First-principles data

Task: estimate the r2SCAN result for Li6YLuP4 (C2/m) (on the lattice of Li6YLuAs4).
Answer: average distance from each atom to its closest neighbor 2.598 angstrom and ⟨d⟩ from the P site to its 10 NNs 2.800 angstrom

Task: estimate the r2SCAN result for Mg3ZnO4 (magnesium zinc oxide) (R-3m) (under uniaxial strain of +1.6% in the [1-100] direction, other dimensions fixed).
Answer: average distance from each atom to its closest neighbor 2.107 angstrom, minimum first-shell coordination distance d_min of Zn 2.139 angstrom and longest center-to-vertex distance in the Zn coordination polyhedron 2.158 angstrom

Task: estimate the r2SCAN result for RbIBr2 (R-3m) (on the lattice of KIBr2).
Answer: average distance from each atom to its closest neighbor 2.860 angstrom and ⟨d⟩ from the Rb site to its 6 NNs 3.332 angstrom

Q: What does r2SCAN give for NbSi (niobium silicide) (Cmcm) (in the unit cell of ZrSi)?
A: The average distance from each atom to its closest neighbor is 2.606 angstrom and the ⟨d⟩ from the Nb site to its 7 NNs is 2.775 angstrom.

Task: estimate the r2SCAN result for Ga2FeAsS3 (Cm) (in the unit cell of Ga2AlAsS3).
Answer: average distance from each atom to its closest neighbor 2.274 angstrom and ⟨d⟩ from the Fe site to its 4 NNs 2.332 angstrom

Task: estimate the r2SCAN result for Mg5Au (P4/mmm) (on the lattice of Mg5Ni).
Answer: average distance from each atom to its closest neighbor 2.913 angstrom and ⟨d⟩ from the Au site to its 8 NNs 2.758 angstrom

Q: What does PBEsol give for BaLaIr2Ge6 (barium lanthanum iridium germanide) (Amm2) (in the unit cell of BaSrIr2Ge6)?
A: The average distance from each atom to its closest neighbor is 2.609 angstrom and the ⟨d⟩ from the La site to its 17 NNs is 3.394 angstrom.

Task: estimate the r2SCAN result for SnSi2 (tin silicide) (Imm2) (in the unit cell of GeSi2).
Answer: average distance from each atom to its closest neighbor 2.314 angstrom and ⟨d⟩ from the Sn site to its 4 NNs 2.457 angstrom

Q: What does PBEsol give for intermetallic La2Pt2Hg (Immm) (in the unit cell of La2Pt2Zn)?
A: The average distance from each atom to its closest neighbor is 2.805 angstrom and the ⟨d⟩ from the Hg site to its 4 NNs is 2.722 angstrom.

Q: What does r2SCAN give for Zr4CN2 (I-4m2) (in the unit cell of Nb4CN2)?
A: The average distance from each atom to its closest neighbor is 2.156 angstrom and the average first-shell bond length around the Zr site is 2.193 angstrom.

Task: estimate the r2SCAN result for Hf3Al2B4 (hafnium aluminum boride) (R32) (under uniaxial strain of +1.6% in the [1-100] direction, other dimensions fixed).
Answer: average distance from each atom to its closest neighbor 2.111 angstrom, minimum first-shell coordination distance d_min of B 1.789 angstrom and longest center-to-vertex distance in the B coordination polyhedron 1.799 angstrom

Task: estimate the r2SCAN result for zincblende aluminum phosphide (F-43m) ((111) biaxial strain, ε∥ = -2.4%, ε⊥ = 0).
Answer: average distance from each atom to its closest neighbor 2.328 angstrom, minimum first-shell coordination distance d_min of P 2.328 angstrom and longest center-to-vertex distance in the P coordination polyhedron 2.345 angstrom

Q: What does HSE06 give for Rb2SeBr6 (Fm-3m) (in the unit cell of Rb2SeCl6)?
A: The average distance from each atom to its closest neighbor is 2.776 angstrom and the average first-shell bond length around the Br site is 2.536 angstrom.

Q: What does r2SCAN give for NbCoMo4 (Cmmm) (on the lattice of NbWMo4)?
A: The average distance from each atom to its closest neighbor is 2.726 angstrom and the ⟨d⟩ from the Co site to its 8 NNs is 2.770 angstrom.

Q: What does r2SCAN give for B1 zirconium nitride ((111) biaxial strain, ε∥ = -2.4%, ε⊥ = 0)?
A: The average distance from each atom to its closest neighbor is 2.257 angstrom, the minimum first-shell coordination distance d_min of Zr is 2.257 angstrom and the longest center-to-vertex distance in the Zr coordination polyhedron is 2.257 angstrom.

Q: What does r2SCAN give for intermetallic RhSn2 (I4/mcm) ((001) biaxial strain, ε∥ = +2%, ε⊥ = 0)?
A: The average distance from each atom to its closest neighbor is 2.841 angstrom, the minimum first-shell coordination distance d_min of Rh is 2.841 angstrom and the longest center-to-vertex distance in the Rh coordination polyhedron is 2.855 angstrom.

Task: estimate the r2SCAN result for Sc3AlC (scandium aluminum carbide) (P63/mmc) (in the unit cell of Sc3AlO).
Answer: average distance from each atom to its closest neighbor 2.375 angstrom and ⟨d⟩ from the C site to its 6 NNs 2.194 angstrom

Task: estimate the r2SCAN result for Ag2InAlO4 (silver indium aluminum oxide) (P-3m1) (in the unit cell of Ag2InGaO4).
Answer: average distance from each atom to its closest neighbor 2.080 angstrom and ⟨d⟩ from the Al site to its 6 NNs 2.021 angstrom

Task: estimate the r2SCAN result for MgPbGeO4 (Pmc21) (in the unit cell of CdPbGeO4).
Answer: average distance from each atom to its closest neighbor 2.042 angstrom and ⟨d⟩ from the Mg site to its 7 NNs 2.400 angstrom

Task: estimate the r2SCAN result for double perovskite strontium aluminum niobate ((001) biaxial strain, ε∥ = +2%, ε⊥ = 0).
Answer: average distance from each atom to its closest neighbor 2.113 angstrom, minimum first-shell coordination distance d_min of O 1.907 angstrom and longest center-to-vertex distance in the O coordination polyhedron 2.009 angstrom

Task: estimate the r2SCAN result for intermetallic HfNi3 (Pm-3m) (in the unit cell of HfIr3).
Answer: average distance from each atom to its closest neighbor 2.787 angstrom and ⟨d⟩ from the Ni site to its 12 NNs 2.787 angstrom

Q: What does r2SCAN give for Sc3MgGa2 (P4/mmm) (on the lattice of Sc3ZnGa2)?
A: The average distance from each atom to its closest neighbor is 2.854 angstrom and the ⟨d⟩ from the Mg site to its 8 NNs is 2.976 angstrom.

Task: estimate the r2SCAN result for Cu3AsSe4 (I-42m) (+1.6% uniaxial strain along [001], other dimensions held).
Answer: average distance from each atom to its closest neighbor 2.406 angstrom, minimum first-shell coordination distance d_min of Cu 2.394 angstrom and longest center-to-vertex distance in the Cu coordination polyhedron 2.415 angstrom

Q: What does r2SCAN give for palladium (under uniaxial strain of +1.6% in the [111] direction, other dimensions fixed)?
A: The average distance from each atom to its closest neighbor is 2.764 angstrom, the minimum first-shell coordination distance d_min of Pd is 2.764 angstrom and the longest center-to-vertex distance in the Pd coordination polyhedron is 2.793 angstrom.

Task: estimate the r2SCAN result for Ge5C3 (Cm) ((001) biaxial strain, ε∥ = +2%, ε⊥ = 0).
Answer: average distance from each atom to its closest neighbor 1.935 angstrom, minimum first-shell coordination distance d_min of C 1.580 angstrom and longest center-to-vertex distance in the C coordination polyhedron 1.584 angstrom

Task: estimate the r²SCAN+rVV10 result for Mo4STe7 (P3m1) (under uniaxial strain of -3% in the [0001] direction, other dimensions fixed).
Answer: average distance from each atom to its closest neighbor 2.668 angstrom, minimum first-shell coordination distance d_min of S 2.465 angstrom and longest center-to-vertex distance in the S coordination polyhedron 2.465 angstrom

Q: What does PBEsol give for Mg2Zn5STe6 (R3m) (on the lattice of Cd2Zn5STe6)?
A: The average distance from each atom to its closest neighbor is 2.599 angstrom and the ⟨d⟩ from the Mg site to its 4 NNs is 2.742 angstrom.

Task: estimate the r2SCAN result for hexagonal zinc sulfide (shear strain of +1.5% between the [0001] and [11-20] directions).
Answer: average distance from each atom to its closest neighbor 2.331 angstrom, minimum first-shell coordination distance d_min of Zn 2.331 angstrom and longest center-to-vertex distance in the Zn coordination polyhedron 2.336 angstrom

Task: estimate the r²SCAN+D3(BJ) result for Sb4S3SeTe2 (R3m) (shear strain of +3.6% between the [11-20] and [1-100] directions).
Answer: average distance from each atom to its closest neighbor 2.775 angstrom, minimum first-shell coordination distance d_min of Sb 2.606 angstrom and longest center-to-vertex distance in the Sb coordination polyhedron 3.151 angstrom

Q: What does r2SCAN give for Al4N3As (Pmm2) (in the unit cell of Ga4N3As)?
A: The average distance from each atom to its closest neighbor is 2.018 angstrom and the average first-shell bond length around the Al site is 1.990 angstrom.

Q: What does r2SCAN give for Y4AsP2Se (P2/m) ((001) biaxial strain, ε∥ = +1.5%, ε⊥ = 0)?
A: The average distance from each atom to its closest neighbor is 2.862 angstrom, the minimum first-shell coordination distance d_min of Se is 2.958 angstrom and the longest center-to-vertex distance in the Se coordination polyhedron is 2.968 angstrom.

Task: estimate the HSE06+D3 result for AlSiS3 (P-31m) (in the unit cell of InSiS3).
Answer: average distance from each atom to its closest neighbor 2.242 angstrom and ⟨d⟩ from the Al site to its 6 NNs 2.519 angstrom